Calculated properties

formula  symmetry  system  functional  remark  result
reaction O2* → 2 O* on Si-terminated hexagonal MoSi2(10-11)  -  -  optB88-vdW//rev-vdW-DF2  not checked against measurements  ΔE_rxn (species adsorbed separately) -4.07 eV
bare Cu(111)  -  reaction Hf(NMe2)4 → C8H23HfN4* + H* (by C-H scission; Hf(NMe2)4 = tetrakis(dimethylamido)hafnium) at a full inhibitor layer of methanethiol (bound by MeSH → CH3S* + ½ H2; 6.1 per nm²), 1.48 nm² cell  optB88-vdW//r²SCAN+rVV10  not checked against measurements; an unconfirmed saddle; the inhibitors move aside, over an unknown barrier  transition-state energy referenced to the reactants at infinite separation 1.03 eV; surface reaction barrier starting from the adsorbed state 1.91 eV
gaseous Ru(CO)4(NMe3)⁻  -  doublet, in loosely held pieces, anion of: tetracarbonyl(trimethylamine)ruthenium  ωB97X-D3(BJ)  -  Hirshfeld charge q(Ru) 0.06 e; Hirshfeld spin population on the Ru atom 0.33
reaction SiBr* → Br* + Si* on Si-terminated TiSi(210) (axes b < c < a)  -  -  optB88-vdW//rev-vdW-DF2  not checked against measurements  ΔE_rxn (species adsorbed separately) -0.24 eV
Ge–Ge oxidation in GeH(GeH3)2–GeH3 (Ge cluster model) by CH3CO3H(aq)  -  extra explicit H2O: 3, etchant: 1 mol/L, mechanism: one-step oxidation  ωB97M-V/SMD//B3LYP-D4  this method missed its lab check  electronic energy ΔE of the prereaction complex referenced to the free reactants -36.7 kJ mol⁻¹; Eel(product complex) − Eel(separated reactants) -388.5 kJ mol⁻¹
Au interstitial in a-Ta50Si20N30  -  largest interstitial voids as initial sites, relaxed, arithmetic mean over sites  RPBE on r²SCAN geometries  the same calculation in r2SCAN missed its lab check; a learned potential made the glass; the glass settled further at some sites; other atoms move most in some hops; single hops understate the barrier to diffusion  min Em (single hop) 1.78 eV; E_sol at the TS of the minimum-barrier hop (vs. bulk Au) 2.41 eV
gas-phase dissociation AlCl2(NEt2)⁺ → AlCl2⁺ + NEt2  -  -  ωB97M-V//ωB97X-D3(BJ)  not checked against measurements  dissociation energy D_0 3.67 eV
reaction Ir(acac)3(g) + AlCl3(g) + 12 H2(g) → IrAl(s) + 15/2 C2H4(g) + 3 HCl(g) + 6 H2O(g)  -  acac: acetylacetonate  r²SCAN+rVV10//rev-vdW-DF2  this method missed its lab check, putting depositions too far uphill  E_elec(products) − E_elec(reactants) 1.38 eV; free energy of reaction, ΔGr, at 200 °C and a partial pressure of 1 bar for each gas -0.77 eV; free energy of reaction, ΔGr, at 300 °C and a partial pressure of 1 bar for each gas -1.47 eV; free energy of reaction, ΔGr, at 400 °C and a partial pressure of 1 bar for each gas -2.13 eV
CF3C(O)CC(CF3)O* → CC(CF3)O* + CF3CO* on Ru(0001)  -  -  rev-vdW-DF2  -  dTS(C–C) of the breaking bond 1.93 Å; ν‡ (magnitude of the imaginary frequency, fixed slab) 328 cm⁻¹; net Bader charge of the adsorbate at the transition state -1.51 e; ZPE correction to Ea,fwd -0.05 eV
wurtzite aluminum nitride  No. 186  mercury-for-aluminum substitution (Hg_Al), charge -1, atom: N with 3 Al at 1.83 to 1.84 Å and 1 Hg at 2.22 Å, 2.2 Å from the defect  PBEsol ΔSCF on r²SCAN geometries  such values missed their lab check  N 1s core-electron binding energy shift (ΔCEBE) relative to the pristine lattice -1.09 eV
Pt2B  P63/mmc  r2SCAN structure  DFT-r2SCAN  the lattice has imaginary phonons at 295 K in one or more functionals  mean Fermi velocity vF 6.27 ×10⁵ m/s
gaseous InC6H16NO, the monomer of In2(dmae)2(Me)4  -  from the crystal with space group Pccn, 4 formula units per primitive cell  rev-vdW-DF2  -  dipole moment μ 4.40 D
isolated Br⁰–I⁰ atom pair  -  b = 0 trajectory on the lowest electronic state found, as a function of relative translational energy  scalar-relativistic ωB97M-V  not checked against measurements  r_min at 1000 eV 0.685 Å; r_min at 3000 eV 0.4807 Å
appearance of F⁺ from gaseous GaF3 under electron impact (co-products: GaF2 + 2 e⁻)  -  -  B2GP-PLYP-D3(BJ)//ωB97X-D3(BJ)  not checked against measurements  minimum energy thermochemically required for the reaction at 0 K 22.51 eV
gas-phase reaction TiCl3(hfac) → TiCl3 + hfac  -  hfac: hexafluoroacetylacetonato  a collision-limit estimate on ωB97M(2)//PBE0-D3(BJ)  not checked against measurements  upper limit of log10 k∞ (k∞ in s⁻¹) at 200 °C -20.1; upper limit of log10 k∞ (k∞ in s⁻¹) at 300 °C -12.9; upper limit of log10 k∞ (k∞ in s⁻¹) at 400 °C -7.9
methylated amorphous SiO2 (a model of SiOCH), with 2.8 Si-CH3 and 1.4 OH per nm²  -  (1-ethyl-1,4-cyclohexadiene)(ethylbenzene)ruthenium adsorbed on a full inhibitor layer of butylphosphonic acid (bound by BuPO3H2 + OH* → PC4H10O3* + H2O; 0.7 per nm²), 1.45 nm² cell, gas at 10 Pa  transition-state theory on HSE06-D3(BJ)//r²SCAN+rVV10  not checked against measurements; one patch of a glass that a learned potential made; the slab may have a lower form; with estimated vibrations  log10 of the equilibrium fractional coverage by the intact molecule at 250 °C, ignoring reactions -6.1